DFT results

At the PET-OMAD-S+D3(BJ) (machine-learned potential) level, Se_Ge⁰ in GeS2Se2Sn in P3m1 (24-atom cell, from the pure elements) shows a formation enthalpy of 1.0 eV.
According to PET-OMAD-S (machine-learned potential), Nb_Mo⁰ (site 3 of 6) in Mo14NbTi in Cmmm (32-atom cell, from the pure elements) has a formation enthalpy of 0.1 eV.
According to DFT-r2SCAN, Sr_i⁰ in LaPd4Sr3 in P4/mmm (32-atom cell, from the pure elements) (remark: doubtful) has a formation enthalpy of 3.1 eV.
According to r²SCAN+D3(BJ)-ATM, a neutral Ag vacancy (next to 7 Ag and 6 Cu) in Ag5Cu6Al in Cm (36-atom cell, from the pure elements) has a formation enthalpy of 1.2 eV.
According to DFT-HSE06, W_Ni⁰ in Ni2W in P6/mmm (36-atom cell, Ni-rich) (remark: doubtful: it includes the strain energy of another functional's geometry) has a formation enthalpy of 1.2 eV.
At the DFT-r2SCAN level, Sb_i⁰ in AsHfSbZr in P-3m1 (32-atom cell, from the pure elements) shows a formation enthalpy of 4.8 eV.
According to PET-OMat-S (machine-learned potential), V_S⁰ (6-fold site) in a sheet of SSb2Te2 (40-atom cell, from the pure elements) has a formation enthalpy of 1.5 eV.
At the HSE06+D3(BJ) level, a neutral Te vacancy in Hf3S5Te in P31m (54-atom cell, from the pure elements) (remark: doubtful: it includes the strain energy of another functional's geometry) shows a formation enthalpy of 3.4 eV.
At the DFT-r2SCAN level, a neutral Rh-on-Al antisite in Hf3RhCu2Al3 in P31m (54-atom cell, from the pure elements) shows a formation enthalpy of 0.9 eV.
According to SOGGA, V_Mo⁰ (next to 4 Se and 2 Te) in MoSe2Te2W in Pmm2 (24-atom cell, from the pure elements) (remark: doubtful: it includes the strain energy of another functional's geometry) has a formation enthalpy of 4.5 eV.
According to DFT-PBEsol, V_C⁰ in AlCTa2 in R3m (28-atom cell, from the pure elements) has a formation enthalpy of 2.3 eV.
At the MACE-MPA-0 (machine-learned potential) level, Co_Hf⁰ in Co5Hf in F-43m (24-atom cell, Co-rich) shows a formation enthalpy of 1.3 eV.
At the DFT-HSE06 level, V_Ge⁰ in Cs2GeSe4 in P-1 (28-atom cell, from the pure elements) (remark: doubtful: it includes the strain energy of another functional's geometry) shows a formation enthalpy of 2.1 eV.
According to TM, Zn_Sr⁰ (7-fold site) in AlSr3Zn3 in P-1 (28-atom cell, from the pure elements) (remark: doubtful: it includes the strain energy of another functional's geometry) has a formation enthalpy of 1.2 eV.
At the BEEF-vdW level, W_Al⁰ (site 2 of 5) in Al10MoW in P312 (36-atom cell, from the pure elements) (remark: doubtful: it includes the strain energy of another functional's geometry) shows a formation enthalpy of 0.9 eV.
At the DFT-PBEsol level, V_Fe⁰ (next to 4 Fe, 4 Ni and 4 Pt) in Fe2MnNi2Pt in P4mm (54-atom cell, from the pure elements) (remark: not the ground state) shows a formation enthalpy of 1.8 eV.
According to SOGGA11, a neutral S interstitial in Mn2Cr3AlS8 in R-3m (28-atom cell, from the pure elements) (remark: doubtful: it includes the strain energy of another functional's geometry) has a formation enthalpy of 1.9 eV.
At the DFT-PBEsol level, V_P⁰ (6-fold site) in La2Ni4P3 in I-4m2 (36-atom cell, from the pure elements) shows a formation enthalpy of 3.7 eV.
At the DFT-PBEsol level, a neutral Ag-on-Ga antisite (site 1 of 3) in Sr3Ag2Ga7 in C2/m (36-atom cell, from the pure elements) shows a formation enthalpy of 0.4 eV.
At the PBEsol+D3(BJ) level, a neutral Cd vacancy in Cd2HgS2Te in Imm2 (30-atom cell, from the pure elements) (remark: doubtful: it includes the strain energy of another functional's geometry) shows a formation enthalpy of 3.2 eV.
According to MACE-MPA-0 (machine-learned potential), C_i⁰ in SbSe3Te4Y8 in R-3m (32-atom cell, from the pure elements) has a formation enthalpy of 1.5 eV.
At the DFT-HSE06 level, Se_S⁰ (site 2 of 2) in Pb7S3Se4 in C2/m (42-atom cell, from the pure elements) shows a formation enthalpy of -0.1 eV.
At the DFT-r2SCAN level, a neutral Au-on-Yb antisite (4-fold site) in Yb5Au3 in I4/mcm (32-atom cell, Yb-rich) shows a formation enthalpy of 1.9 eV.
According to PET-OMat-S (machine-learned potential), Mn_Rh⁰ in Al2Co2IrMn2Rh in P-4m2 (32-atom cell, from the pure elements) has a formation enthalpy of 1.0 eV.
According to DFT-r2SCAN, F_i⁰ in SSeZr in Pnma (24-atom cell, from the pure elements) has a formation enthalpy of -2.4 eV.
At the DFT-PBEsol level, Al_Zn⁰ (site 2 of 3) in AlO6ScZn3 in R3m (33-atom cell, from the pure elements) shows a formation enthalpy of -2.2 eV.
At the DFT-HSE06 level, Sn_Ni⁰ in AuNi2Sn4 in R-3m (28-atom cell, from the pure elements) (remark: doubtful: it includes the strain energy of another functional's geometry) shows a formation enthalpy of 2.5 eV.
At the DFT (LDA) level, He_i⁰ in Ge3HfLa in P63/mmc (30-atom cell, from the pure elements) (remark: doubtful: it includes the strain energy of another functional's geometry) shows a formation enthalpy of 1.9 eV.
At the WC level, a neutral S interstitial in CdZnS2 in P-4m2 (32-atom cell, from the pure elements) (remark: doubtful: it includes the strain energy of another functional's geometry) shows a formation enthalpy of 1.5 eV.
According to DFT-HSE06, Ru_Al⁰ (8-fold site) in Al3CoRu2 in P4/nmm (24-atom cell, from the pure elements) (remark: doubtful: it includes the strain energy of another functional's geometry) has a formation enthalpy of 1.3 eV.
According to DFT-r2SCAN, V_Ni⁰ in Ni2SbSn in P-6m2 (32-atom cell, from the pure elements) has a formation enthalpy of 0.9 eV.
According to DFT-PBEsol, a neutral Na vacancy (site 1 of 2) in Na2ScSbTe4 in P2/m (32-atom cell, from the pure elements) has a formation enthalpy of 1.9 eV.